Computed values

Within r2SCAN+rVV10, Mg8MoSn7Sb15I (space group P1) is found to have a site magnetic moment (max.) of 2.11 Bohr magnetons, a saturation magnetization of 0.00 T and a ferromagnetic stabilization energy relative to the lowest competing magnetic order of -1 meV per magnetic atom. Within r2SCAN, ZrGeSi(021) (space group Cmcm) is found to have a surface energy σ of 1.29 J/m2. Within HSE06, Zn2Be3Ge2Si3N10 (space group Pmc21) (carriers: electrons) is found to have a HSE06 electron effective mass along the lightest direction of 0.35 mₑ, a HSE06 electron effective mass along the heaviest direction of 0.74 mₑ, a m*<sub>DOS</sub>,e (HSE06) of 0.41 mₑ, an assured conduction-band density of states effective mass at the HSE06 level of 0.41 mₑ, an electron complexity factor (HSE06) of 0.9 and an assured HSE06 conduction-band complexity factor of 0.9. Within r2SCAN, BaSrSc2Rh4 (space group P4/mmm) is found to have a ρ of 7.53 g/cm3, a ΔE vs. competing phases of 159 meV atom⁻¹, a cohesion energy of 4.71 eV atom⁻¹ and a density of states at the Fermi level of 0.45 per eV per atom. HfZrCN (space group R3m) was studied in r2SCAN, where its average volume per atom equals 12.3 Å³/atom. Within r2SCAN+rVV10, Bi<sub>4</sub>InZr<sub>3</sub>Cs (space group P6/mmm) (remark: the magnetic order is undecided) is found to have a site magnetic moment (max.) of 0.22 Bohr magnetons, a saturation magnetization of 0.05 T, a Fermi-level spin polarization magnitude of 27 % and a ferromagnetic stabilization energy relative to the lowest competing magnetic order of 0.0 meV per magnetic atom. Mn<sub>2</sub>YSi<sub>2</sub> (space group I4/mmm) was studied in r2SCAN, where its shear modulus μ equals 90 GPa and its tensile modulus equals 219 GPa. Within r2SCAN+rVV10, GaOF (space group Pna2<sub>1</sub>) (no spin) is found to have an average volume per atom of 10.1 Å³/atom.